DFT results

ordered Zr$_{0.5}$Hf$_{0.5}$O$_2$ [P2$_1$], in the unit cell of ZrTiO$_4$ by DFT-PBEsol → effective mass of electrons 1.53 mₑ
Sn2GeSe6 [P-31m] by r2SCAN+D3(BJ) → effective mass of electrons 0.33 mₑ
Ag$_2$TaSbO$_6$ [R$\bar{3}$], strained +1.8% in shear between [1$\bar{1}$00] and [0001] by DFT-PBE → effective mass of electrons 0.29 mₑ
ScBiSb$_2$Se$_2$Te$_4$, two-dimensional structure, uniaxial ε = -1.5% along the shortest lattice translation by DFT-PBE → effective mass of electrons 0.17 mₑ
alpha-Si$_3$N$_4$, -1% isotropic strain within the (0001) plane by GFN1-xTB (tight binding) → effective mass of electrons 0.94 mₑ; vs observed: Si3N4 (amorphous): electron mass 0.5 m_e (film, approximate value)
In$_2$AlP$_2$As [Imm2], uniaxially strained by -3% along [010] by DFT-PBE → effective mass of electrons 0.09 mₑ
Mg$_2$GeO$_4$ [P$\bar{3}$m1], -1% isotropic strain within the (0001) plane by DFT (r2SCAN) → effective mass of electrons 0.40 mₑ
Sn3GeSi2N8 [Pm] by RPBE → effective mass of electrons 0.26 mₑ
TeMoO$_6$ [P4/mbm], under 5 GPa pressure by DFT (LDA) (remark: doubtful) → effective mass of electrons 0.17 mₑ
InGaS2, sheet, -2% biaxial strain in its plane by DFT-PBE → effective mass of electrons 0.23 mₑ
ZrSn2S6 [C2/m], -2.25% biaxial strain in the (001) plane, other dimensions held by DFT (LDA) → effective mass of electrons 0.63 mₑ
Sr2GeTe3 [P-3m1] by DFT-PBE → effective mass of electrons 0.22 mₑ